ScNi<sub>2</sub>Ga deposited on ZnO(0001) was studied in r2SCAN with HSE06 band edges (remark: this method failed its lab check), where its electron Schottky barrier equals -0.71 eV and its hole Schottky barrier equals 3.21 eV.

Within r2SCAN with HSE06 band edges, RhO<sub>2</sub> deposited on Si(100) (remark: this method failed its lab check) is found to have an electron Schottky barrier of 0.62 eV and a hole Schottky barrier of 0.50 eV.

Within r2SCAN+rVV10 with HSE06 band edges, In(101) in contact with Li<sub>3</sub>PO<sub>4</sub>(010) is found to have an electron Schottky barrier of 4.00 eV.

Within r2SCAN+rVV10 with HSE06 band edges, Pt(111) in contact with bixbyite-structured In<sub>2</sub>O<sub>3</sub>(110) is found to have an electron Schottky barrier of 0.21 eV.

Within r2SCAN+rVV10 with HSE06 band edges, an I4<sub>1</sub>md NbP(103)/R-3m RbSmS<sub>2</sub>(10-14) Schottky contact (remark: this method failed a lab check: a barrier's change between two metals on one substrate; 4f levels left out) is found to have an electron Schottky barrier of 1.31 eV and a hole Schottky barrier of 1.78 eV.

Within r2SCAN with HSE06 band edges, LaGa2 on AlSb(001) (remark: this method failed its lab check) is found to have an electron Schottky barrier of 0.62 eV and a hole Schottky barrier of 0.95 eV.

Within r2SCAN with HSE06 band edges, Pt<sub>2</sub>Si deposited on Si(111), with segregated Te (remark: this method failed its lab check) is found to have an electron Schottky barrier of 0.30 eV and a hole Schottky barrier of 0.82 eV.

a Ru(0001) contact to monolayer α-In<sub>2</sub>Se<sub>3</sub> (tetrahedral In down) was studied in r2SCAN+rVV10 with HSE06 band edges (remark: the sheet didn't stay whole; this method failed a lab check: a barrier's change between two contacts, against spectra), where its electron Schottky barrier equals -0.025 eV and its hole Schottky barrier equals 1.563 eV.

NiSb on InGaP2(001) was studied in r2SCAN with HSE06 band edges (remark: this method failed a lab check: a barrier's change between two contacts on one III–V crystal; this method failed a lab check: a barrier's change between two nitrides or other such compounds on Si or Ge), where its electron Schottky barrier equals 0.84 eV and its hole Schottky barrier equals 0.89 eV.

Within r2SCAN+rVV10 with HSE06 band edges, a R-3m PdCoO<sub>2</sub>(01-12)/F-43m GaAs(110) Schottky contact (remark: this method failed a lab check: a barrier's change between two metals on one substrate) is found to have an electron Schottky barrier of 0.73 eV and a hole Schottky barrier of 0.58 eV.

an I4/mmm Mn<sub>2</sub>Au(110)/R-3c Al<sub>2</sub>O<sub>3</sub>(0001) Schottky contact was studied in r2SCAN+rVV10 with HSE06 band edges (remark: this method failed a lab check: a barrier's change between two metals on one substrate), where its electron Schottky barrier equals 4.41 eV and its hole Schottky barrier equals 3.79 eV.

Zr deposited on 3C-SiC(100) was studied in r2SCAN with HSE06 band edges (remark: this method failed its lab check), where its electron Schottky barrier equals 0.29 eV and its hole Schottky barrier equals 1.93 eV.

Within r2SCAN+rVV10 with HSE06 band edges, a P4/mmm FePt(101)/P312 SrGeTeO<sub>6</sub>(11-20) Schottky contact (remark: this method failed a lab check: a barrier's change between two metals on one substrate) is found to have an electron Schottky barrier of 1.64 eV and a hole Schottky barrier of 3.60 eV.

a P-6m2 WN(0001)/I4<sub>1</sub>/amd CaCrO<sub>4</sub>(100) Schottky contact was studied in r2SCAN+rVV10 with HSE06 band edges (remark: this method failed a lab check: a barrier's change between two metals on one substrate), where its electron Schottky barrier equals 0.22 eV and its hole Schottky barrier equals 3.34 eV.

Within r2SCAN with HSE06 band edges, LaIr<sub>5</sub> deposited on diamond(111) (remark: this method failed its lab check) is found to have an electron Schottky barrier of 3.96 eV and a hole Schottky barrier of 1.34 eV.

V<sub>3</sub>Si deposited on Si(100), with segregated Ge was studied in r2SCAN with HSE06 band edges (remark: this method failed its lab check), where its electron Schottky barrier equals 0.46 eV and its hole Schottky barrier equals 0.66 eV.

Within r2SCAN with hybrid band edges, Si<sub>2</sub>Sm<sub>2</sub>O<sub>7</sub> on GaN (remark: a learned potential made the glass; this method failed a lab check: barrier for electrons; 4f levels left out) is found to have a conduction band step from GaN to Si<sub>2</sub>Sm<sub>2</sub>O<sub>7</sub> of 2.65 eV.

Within r2SCAN with HSE06 band edges, NbRh deposited on ZnS(110) (remark: this method failed its lab check) is found to have an electron Schottky barrier of 1.23 eV and a hole Schottky barrier of 2.13 eV.

Within r2SCAN+rVV10 with HSE06 band edges, a P6/mmm La<sub>10</sub>Si<sub>8</sub>O<sub>3</sub>(10-10)/R-3m Sr<sub>3</sub>P<sub>2</sub>O<sub>8</sub>(0001) Schottky contact (remark: this method failed a lab check: a barrier's change between two metals on one substrate) is found to have an electron Schottky barrier of 2.63 eV and a hole Schottky barrier of 4.91 eV.

Within r2SCAN with HSE06 band edges, V<sub>3</sub>Rh deposited on CdZnTe<sub>2</sub>(110) (remark: this method failed its lab check) is found to have an electron Schottky barrier of 0.34 eV and a hole Schottky barrier of 1.13 eV.

Within r2SCAN with HSE06 band edges, YAu deposited on SiGe(100) (remark: this method failed its lab check) is found to have an electron Schottky barrier of 0.23 eV and a hole Schottky barrier of 0.81 eV.

Within r2SCAN+rVV10 with HSE06 band edges, a P2<sub>1</sub>/m Ta<sub>2</sub>Se<sub>3</sub>(10-1)/P6<sub>3</sub>mc CdS(10-10) Schottky contact (remark: this method failed a lab check: a barrier's change between two metals on one substrate) is found to have an electron Schottky barrier of 0.56 eV and a hole Schottky barrier of 1.63 eV.

amorphous Zr0.7La0.3O1.85 on monolayer MoS2 was studied in r2SCAN with hybrid band edges (remark: a learned potential made the glass; this method failed its lab check), where its conduction band step from MoS<sub>2</sub> to Zr<sub>0.7</sub>La<sub>0.3</sub>O<sub>1.85</sub> equals 2.478 eV and its valence band step from Zr<sub>0.7</sub>La<sub>0.3</sub>O<sub>1.85</sub> to MoS<sub>2</sub> equals 1.16 eV.

Within r2SCAN with HSE06 band edges, IrO2 on AlSb(001) (remark: this method failed a lab check: a barrier's change between two contacts on one III–V crystal; this method failed a lab check: a barrier's change between two nitrides or other such compounds on Si or Ge) is found to have an electron Schottky barrier of 1.13 eV and a hole Schottky barrier of 0.44 eV.

Within r2SCAN with hybrid band edges, Sc<sub>0.6</sub>Tm<sub>0.4</sub>O<sub>1.09</sub>N<sub>0.27</sub> on GaN (remark: a learned potential made the glass; this method failed a lab check: barrier for electrons; 4f levels left out) is found to have a conduction band step from GaN to Sc<sub>0.6</sub>Tm<sub>0.4</sub>O<sub>1.09</sub>N<sub>0.27</sub> of 1.417 eV.

Within HSE06, the interface of NiSi2(111) on Si(111), type B (remark: an idealized interface; the same calculation in r2SCAN failed its lab check) is found to have an electron SBH of 0.87 eV and a valence-band Schottky barrier of 0.28 eV.

Al<sub>3</sub>Sc(111) in contact with LiCl(001) was studied in r2SCAN+rVV10 with HSE06 band edges, where its electron Schottky barrier equals 3.48 eV.

Within r2SCAN+rVV10 with HSE06 band edges, a Fm-3m Al(111)/P6<sub>3</sub>/mmc BN(0001) Schottky contact (remark: this method failed a lab check: a barrier's change between two metals on one substrate) is found to have an electron Schottky barrier of 2.62 eV and a hole Schottky barrier of 2.89 eV.

Within r2SCAN with HSE06 band edges, WIr<sub>3</sub> deposited on F-terminated diamond(100) (remark: this method failed its lab check) is found to have an electron Schottky barrier of 1.61 eV and a hole Schottky barrier of 3.69 eV.

Within r2SCAN with HSE06 band edges, Mo<sub>3</sub>Si deposited on Si(100) (remark: this method failed its lab check) is found to have an electron Schottky barrier of 0.55 eV and a hole Schottky barrier of 0.57 eV.

an Im-3m Ta(110)/F-43m AlSb(110) Schottky contact was studied in r2SCAN+rVV10 with HSE06 band edges (remark: this method failed a lab check: a barrier's change between two metals on one substrate), where its electron Schottky barrier equals 0.80 eV and its hole Schottky barrier equals 0.76 eV.

Within r2SCAN with HSE06 band edges, Pd<sub>2</sub>Si deposited on InGaAs<sub>2</sub>(001) (remark: this method failed a lab check: a barrier's change between two contacts on one III–V crystal; this method failed a lab check: a barrier's change between two nitrides or other such compounds on Si or Ge) is found to have an electron Schottky barrier of -0.01 eV and a hole Schottky barrier of 0.53 eV.